[hybrid DFT (HSE06)] HfMnSr₂O₆ [C2/m]: electronic permittivity = 4.90, refractive index = 2.21, birefringence = 0.006, reflectance below the gap = 0.142, electronic polarisability = 16.5 Å³ per formula unit
[DFT (r2SCAN)] K4Be3O5 [C2/c]: electronic permittivity = 2.56, ionic permittivity = 5.19, refractive index = 1.60, birefringence = 0.014, reflectance below the gap = 0.053, electronic polarisability = 14.3 Å³ per formula unit
[r2SCAN+U and HSE06] NiGeTeO₆ [P3̄1c]: electronic permittivity = 3.84, ionic permittivity = 5.70, refractive index = 1.96, birefringence = 0.144, reflectance below the gap = 0.105, electronic polarisability = 11.1 Å³ per formula unit
[hybrid DFT (HSE06)] ZnBaOTe [P6₃mc]: electronic permittivity = 5.27, refractive index = 2.30, birefringence = 0.282, reflectance below the gap = 0.154, electronic polarisability = 14.3 Å³ per formula unit
[hybrid DFT (HSE06)] kieserite-type ZnSeO₄·H₂O: electronic permittivity = 2.81, refractive index = 1.68, birefringence = 0.091, reflectance below the gap = 0.064, electronic polarisability = 8.65 Å³ per formula unit
[hybrid DFT (HSE06)] KHoC₂O₆ [C2/c]: electronic permittivity = 2.60, refractive index = 1.61, birefringence = 0.118, reflectance below the gap = 0.055, electronic polarisability = 10.7 Å³ per formula unit
[r2SCAN and r2SCAN+rVV10] ScLiCs₂Cl₆ [R3̄m]: electronic permittivity = 2.97, ionic permittivity = 4.73, refractive index = 1.72, birefringence = 0.007, reflectance below the gap = 0.071, electronic polarisability = 25.4 Å³ per formula unit
[hybrid DFT (HSE06)] GeAsS [Pnna]: electronic permittivity = 7.51, refractive index = 2.74, birefringence = 0.386, reflectance below the gap = 0.217, electronic polarisability = 11.8 Å³ per formula unit
[hybrid DFT (HSE06)] AgAlS2 [Pna21]: electronic permittivity = 4.99, refractive index = 2.23, birefringence = 0.048, reflectance below the gap = 0.145, electronic polarisability = 11.6 Å³ per formula unit; vs measured: AgAlS2 (chalcopyrite, I-42d): refractive index 2.3
[hybrid DFT (HSE06)] Al₂Sr₃N₄ [Pnna]: electronic permittivity = 4.78, refractive index = 2.19, birefringence = 0.023, reflectance below the gap = 0.139, electronic polarisability = 18.8 Å³ per formula unit
[hybrid DFT (HSE06)] SrTiF₆ (strontium fluorotitanate) [Fm3̄m]: electronic permittivity = 1.91, refractive index = 1.38, birefringence = 0.000, reflectance below the gap = 0.026, electronic polarisability = 8.72 Å³ per formula unit
[hybrid DFT (HSE06)] Ag5O2(PO4)2 [P-1]: electronic permittivity = 6.44, refractive index = 2.54, birefringence = 1.161, reflectance below the gap = 0.189, electronic polarisability = 35.3 Å³ per formula unit
[r2SCAN and r2SCAN+rVV10] CrO3 [Ama2]: electronic permittivity = 4.04, ionic permittivity = 2.40, refractive index = 2.01, birefringence = 0.450, reflectance below the gap = 0.113, electronic polarisability = 6.60 Å³ per formula unit; vs measured: CrO3 (Ama2): refractive index 1.722 (film, at 248 nm)
[hybrid DFT (HSE06)] OsNd₂NaO₆ [P2₁/c]: electronic permittivity = 4.39, refractive index = 2.10, birefringence = 0.059, reflectance below the gap = 0.125, electronic polarisability = 16.5 Å³ per formula unit
[hybrid DFT (HSE06)] HfZrO4 [I41md]: electronic permittivity = 4.22, refractive index = 2.05, birefringence = 0.116, reflectance below the gap = 0.119, electronic polarisability = 9.42 Å³ per formula unit
[r2SCAN and HSE06] Nb₂AgO₆ [P2₁/c]: electronic permittivity = 6.59, ionic permittivity = 30.2, refractive index = 2.57, birefringence = 0.334, reflectance below the gap = 0.193, electronic polarisability = 17.4 Å³ per formula unit
[DFT (r2SCAN)] SnBa₂S₃F₂ [Pnma]: electronic permittivity = 4.05, ionic permittivity = 5.47, refractive index = 2.01, birefringence = 0.104, reflectance below the gap = 0.113, electronic polarisability = 23.1 Å³ per formula unit
[DFT (r2SCAN)] Sr5V3O12F [P63/m]: electronic permittivity = 3.21, ionic permittivity = 6.63, refractive index = 1.79, birefringence = 0.012, reflectance below the gap = 0.080, electronic polarisability = 32.6 Å³ per formula unit; vs measured: refractive index 1.8576 (at 589 nm, middle principal value)
[PBEsol+U] infinite-layer CuCaO₂: electronic permittivity = 8.63, ionic permittivity = 9.43, refractive index = 2.94, birefringence = 1.252, reflectance below the gap = 0.242, electronic polarisability = 7.94 Å³ per formula unit
[r2SCAN+U and HSE06] CoTa₂O₆ (cobalt(II) tantalate) [P4₂/mnm]: electronic permittivity = 4.81, ionic permittivity = 25.8, refractive index = 2.19, birefringence = 0.080, reflectance below the gap = 0.140, electronic polarisability = 13.8 Å³ per formula unit
[r2SCAN and r2SCAN+rVV10] DyNa₃Cl₆ [P2₁/c]: electronic permittivity = 2.70, refractive index = 1.64, birefringence = 0.010, reflectance below the gap = 0.059, electronic polarisability = 20.9 Å³ per formula unit, highest polar longitudinal frequency = 300 cm-1
[hybrid DFT (HSE06)] Cu₃Ag₂F₈ [C2/m]: electronic permittivity = 2.55, refractive index = 1.60, birefringence = 0.100, reflectance below the gap = 0.053, electronic polarisability = 14.5 Å³ per formula unit
[r2SCAN and r2SCAN+rVV10] C10H14CdN4O4 [P-1]: electronic permittivity = 2.61, ionic permittivity = 1.53, refractive index = 1.61, birefringence = 0.189, reflectance below the gap = 0.055, electronic polarisability = 25.6 Å³ per formula unit
[hybrid DFT (HSE06)] PdSnF6 [P-31c]: electronic permittivity = 2.46, refractive index = 1.57, birefringence = 0.043, reflectance below the gap = 0.049, electronic polarisability = 8.59 Å³ per formula unit